Calculated properties

crystal & space group & case & theory & remark & surface energy [J/m2] \\
\hline
ZrCuSiAs-type LaZnAsO (1 0 3) surface & - & - & r²SCAN+rVV10 & may be polar & 1.1 \\
Ta3Ge2 (2 1 1) surface & P4/mbm, No. 127 & - & DFT (r2SCAN) & - & 1.6 \\
BiMg2O4 & Fd-3m & (111) surface & DFT (r2SCAN) & - & 1.1 \\
BaPd5 & P6/mmm & (21-30) surface & DFT (r2SCAN) & - & 1.3 \\
BaMg6Si2 (1 1 2) surface & P4/mmm, No. 123 & - & DFT (r2SCAN) & - & 0.7 \\
LuSc3Mn4Si4 (1 0 -1) surface & Pm, No. 6 & - & DFT (r2SCAN) & - & 1.6 \\
Lu2Ge2O7 & C2/m & (110) surface & DFT (r2SCAN) & - & 1.1 \\
Ti5Se (0 0 1) surface & C2/m, No. 12 & - & DFT (r2SCAN) & - & 0.9 \\